Simulation summary

Compound, Symmetry, Case, Method, Remark, Ionization potential (IP) [eV], lab value
SrH2, Fm-3m, "(311) surface, 10.6 Å film", r²SCAN, -, 4.11, -
ScYN2, -, "(11-20) film, about 8 Å thick, with Bi for the outermost Sc", GGA-PBE, -, 3.10, -
hexagonal diamond Si, P63/mmc, "(10-10) surface, 13.3 Å film, hydrogen-capped", BLYP, -, 4.39, -
ZnCdO2, R3m, "(11-20)-oriented surface, film 3.4 angstroms in thickness", GGA-PBEsol, -, 5.57, -
AlGaInAs3, P3m1, "(11-20)-oriented surface, film 4.1 angstroms in thickness", GGA-PBEsol, -, 5.37, -
theta-Al2O3, -, "(100)-oriented surface, film 5.7 angstroms in thickness", GGA-PBEsol, -, 7.04, -
BiSbSe3, Pnma, "(100)-oriented surface, film 11.6 angstroms in thickness", HSE06, -, 5.75, -
Sb4SeTe5, P2/m, "2D form, 1-layer slab", RPBE+D3, -, 4.61, -
SbOBr, P4/nmm, "2D form, 1-layer slab", r2SCAN+rVV10, -, 7.01, -
rutile-type SiO2, -, "(110)-oriented surface, film 11.9 angstroms in thickness", LDA, -, 8.25, SiO2 (amorphous): ionisation energy = 9.4 eV
Ga2O3, R-3, "(11-20)-oriented surface, film 10.2 angstroms in thickness", HSE06@PBE, -, 9.06, -
AlAgLi2N2, Pmn21, "(100)-oriented surface, film 6.4 angstroms in thickness", GGA-PBE, "doubtful: the cells may differ in a second way, such as a distortion that only some of them made, so their differences needn't come from the stated change", 2.96, -
Hg2STe, R3m, "(11-20)-oriented surface, film 4.4 angstroms in thickness", GGA-PBE, -, 5.22, -
Al5P3As2, Imm2, "(100) surface, 7.9 Å film", GGA-PBEsol, -, 5.62, -
wurtzite SiGe, -, "(11-20)-oriented surface, H-terminated 9.9 Å slab", r²SCAN, -, 4.73, -
LiI, Fm-3m, "(110)-oriented surface, film 4.2 angstroms in thickness", HSE06@PBE, -, 6.56, LiI (Fm-3m): ionisation energy = 7.3 eV (photoemission threshold)
Mo2Se3S, -, sheet, LDA, doubtful, 5.54, -
B2PN, -, 2D form, PBE+D4, -, 5.21, -
Ge4SeS3, -, sheet, HSEsol, -, 4.72, -
rhombohedral YOF, -, "(0001)-oriented surface, film 18.8 angstroms in thickness", HSE06@PBE, -, 7.61, -
wurtzite BP, P63mc, "(10-10)-oriented surface, film 13.9 angstroms in thickness", LDA, -, 5.16, -
CoMgF4, Cmmm, "(010)-oriented surface, film 6.6 angstroms in thickness", GGA-PBEsol, -, 5.34, -
PtSnS2Se2, P2/m, "2D form, layer count 2", r2SCAN+rVV10, -, 6.17, -
Li4Cl3Br, C2/m, "(010) surface, 5.5 Å film", GGA-PBEsol, -, 6.15, -